Simulation summary

a (11-20)-oriented corundum-type In2O3 surface (film thickness 11.0 Å) was studied in HSE06, where its mean distance to the nearest neighbour equals 2.092 Å, its distance between the film's outermost nuclei equals 10.41 Å and its shortest distance between two atoms equals 2.002 Å. Within HSE06, hexagonal GaPd2Sr in #194 is found to have a calculated band gap of 0.00 eV. La2SnPbO2 in P4mm was studied in r²SCAN (remark: doubtful), where its density of states within about 0.4 eV of the Fermi level equals 0.239 states/eV per atom. a (11-20)-oriented hexagonal AlInCr4C2 surface in #187 (film thickness 4.3 Å) was studied in r²SCAN, where its calculated band gap equals 0.00 eV. Within HSE06, tetragonal VScYAsO8 in #119 is found to have an elastic constant C44 of 52.48 GPa, an energy of mixing from Y2VAsO8 and Sc2VAsO8 in the I-4m2 structure of 27.21 meV/atom, a Poisson's ratio (Hill average) of 0.323, a longitudinal speed of sound in a polycrystal of 7.166 km/s, a transverse speed of sound in a polycrystal of 3.661 km/s and an elastic Debye temperature of 526.9 K. As substituting for Fe in L12 Fe3Pt in Pm-3m (1 in 24) was studied in HSE06 (remark: doubtful: the cells may differ in a second way, such as a distortion that only some of them made, so their differences needn't come from the stated change), where its density of states within about 0.4 eV of the Fermi level equals 0.365 states/eV per atom, its spin polarisation near the Fermi level equals -39.98 %, its net spin moment of the cell equals 76.13 μB and its largest spin moment on one atom equals 3.487 μB. triclinic Sn3Cu10Li2Y6Ge9 in #1 (pair in the close arrangement) was studied in HSE06, where its density of states within about 0.4 eV of the Fermi level equals 0.262 states/eV per atom. Within PBEsol, a (110)-oriented slab of AlPt2Mn (film thickness ~12 Å) (remark: not the ground state) is found to have a work function of 4.75 eV. a (11-20)-oriented trigonal GaInAsSb surface in #156 (film thickness 4.3 Å) was studied in HSE06, where its electron affinity equals 3.45 eV. a (110)-oriented tetragonal IrMnHf2 surface in #123 (film thickness 4.5 Å) was studied in PET-OMat-S (machine-learned potential), where its surface energy equals 1.83 J/m2. A neutral Ni vacancy in Zr2Pt3NiSi4 in P-4m2 (40-atom cell, from the pure elements) was studied in HSE06 (remark: doubtful: it includes the strain energy of another functional's geometry), where its formation energy equals 1.77 eV. V_{Cu}^{×} in tetragonal Cu2AgCl4 in #111 (28 atoms per supercell) was studied in r²SCAN, where its density of states within about 0.4 eV of the Fermi level equals 0.661 states/eV per atom, its spin polarisation near the Fermi level equals -55.62 %, its net spin moment of the cell equals 4.993 μB and its largest spin moment on one atom equals 0.458 μB. MnFe3CoNi in P4mm was studied in MACE-MPA-0 (machine-learned potential), where its shear modulus (Hill average) equals 70.87 GPa, its Young's modulus (Hill average) equals 182.6 GPa, its elastic constant C11 equals 276.4 GPa, its elastic constant C12 equals 34.60 GPa, its elastic constant C13 equals 115.6 GPa and its elastic constant C33 equals 210.1 GPa. a (11-20)-oriented rhombohedral PdBaGe2 surface in #166 (film thickness 4.3 Å) was studied in r²SCAN (remark: doubtful), where its work function equals 3.00 eV. rhombohedral Pd4HfSc3 in #166 was studied in r²SCAN, where its lattice constant a equals 4.663 Å and its lattice constant c equals 23.01 Å. Within HSEsol, a neutral H interstitial in Zn5S4Te in I-4 (30-atom cell) is found to have a calculated gap between filled and empty levels of 1.277 eV, a net spin moment of the cell of 1 μB and a largest spin moment on one atom of 0.406 μB.